PBE0-D3(BJ)//ωB97X-D3(BJ) run on Cr(CO)5⁻ formation through loss of neutral PH3 in DEA to gaseous Cr(CO)5(PH3) (remark: not checked against measurements; the double hybrid and the other functionals disagree) finished: thermochemical threshold energy at 0 K = -0.63 eV